Computed values

Re-Fe-Al compound ReFeAl4 (space group #22) by DFT-r2SCAN => largest site-resolved magnetic moment 1.82 μB, saturation magnetization 0.00 T, unsigned degree of spin polarisation at E_F 0.0 %, energy by which FM order is favored over the best competing order -5 meV per magnetic atom
barium gallium selenide (BaGa2Se4) (space group #97) by DFT-HSE06 => calculated E_g 2.73 eV
Na-In-Bi compound NaInBi2 (space group #123) by DFT-r2SCAN => magnetic moment 0.00 μB per atom
Ba2CoMnO6 (space group Cmc21) by r²SCAN+U => magnetic moment 0.00 μB per atom
KP4N7 (space group #62) by evGW0 from r²SCAN => evGW0 direct band gap 6.55 eV
Ga(SO4)F (space group P1) by r²SCAN+rVV10 => average volume per atom 12.1 Å³/atom
yttrium ruthenium zinc hydride (YRuZnH6) (space group #216) by DFT-r2SCAN (remark: the magnetic order is undecided) => magnetic moment 0.00 μB per atom
Cs-Pb compound Cs4Pb9 (space group #155) by DFT-r2SCAN => average volume per atom 51.0 Å³/atom
Zr6As2O (space group #12) by DFT-r2SCAN => average volume per atom 18.5 Å³/atom
cesium thallium fluoride (CsTl4F5) (space group #166) by DFT-r2SCAN => volumetric mass density 7.69 g/cm^3, energy relative to the most stable decomposition products 56 meV atom⁻¹, cohesive energy per atom 3.36 eV/atom
KLiFe2O4 (space group Pc) by DFT-r2SCAN => magnetic moment 0.00 μB per atom
Th-Ni compound ThNi (space group #62) by DFT-r2SCAN => magnetic moment 0.00 μB per atom